When Ag on the Cu site in cubic Laves phase MgCu2 (site fraction 1/16) is calculated with PBE, the density of electronic states g(E) within roughly 0.4 eV on either side of the Fermi level is 0.378 states/eV per atom.
We ran PBE+D3(BJ) on S on the Se site (next to 3 Ti) in trigonal TiPtSe4 in P-3m1, no. 164 (site fraction 1/16) and found that its density of electronic states g(E) within roughly 0.4 eV on either side of the Fermi level is 0.317 states/eV per atom.
When a neutral Se vacancy defect (site 4 of 7) in trigonal Nb2W2SSe7 in P3m1, no. 156 (supercell of 48 atoms) is calculated with PBE, the density of electronic states g(E) within roughly 0.4 eV on either side of the Fermi level is 0.332 states/eV per atom.
We ran PBE on a substitutional Ni atom in 2H-Au (site fraction 1/36) and found that its density of electronic states g(E) within roughly 0.4 eV on either side of the Fermi level is 0.385 states/eV per atom.
When tetragonal Rb2PdAgF6 in I4/mmm, no. 139 is calculated with r2SCAN (remark: doubtful: this method may have relaxed the cell to another structure than the given one), the density of electronic states g(E) within roughly 0.4 eV on either side of the Fermi level is 0.259 states/eV per atom.
When monoclinic Nb3Al8 in C2/m, no. 12 is calculated with PBE, the density of electronic states g(E) within roughly 0.4 eV on either side of the Fermi level is 0.424 states/eV per atom, the Hill shear modulus is 85.80 GPa and the polycrystalline Young's modulus (Hill) is 209.8 GPa.
We ran PBE on TiNiCd in P-62m and found that its density of electronic states g(E) within roughly 0.4 eV on either side of the Fermi level is 0.951 states/eV per atom.
We ran r2SCAN on a neutral W vacancy (next to 4 Co and 4 W) in TaCoW2 in F-43m (32-atom cell) (remark: not the ground state) and found that its density of electronic states g(E) within roughly 0.4 eV on either side of the Fermi level is 0.549 states/eV per atom, its degree of spin polarisation around E_F is 25.40 %, its M_tot per cell is 10.4 μB and its max. atomic spin moment m_s is 1.610 μB.
We ran vdW-DF2 on P substituting for O (site 3 of 4) in TiV3O8 in P2/m (12.5% P) and found that its density of electronic states g(E) within roughly 0.4 eV on either side of the Fermi level is 0.393 states/eV per atom, its degree of spin polarisation around E_F is 80.83 %, its M_tot per cell is 4.038 μB and its max. atomic spin moment m_s is 1.559 μB.
When Al on the Pb site in antifluorite Mg2Pb (Al doping level: 6.25%) is calculated with revTPSS (remark: doubtful), the density of electronic states g(E) within roughly 0.4 eV on either side of the Fermi level is 0.172 states/eV per atom.
We ran rev-vdW-DF2 on neutral antisite Te on the Mo sublattice in trigonal HfMoSe3Te in P3m1, no. 156 (supercell of 24 atoms) and found that its density of electronic states g(E) within roughly 0.4 eV on either side of the Fermi level is 0.586 states/eV per atom.
We ran optB86b-vdW on B20 PtAl in P213 (remark: doubtful) and found that its density of electronic states g(E) within roughly 0.4 eV on either side of the Fermi level is 0.184 states/eV per atom.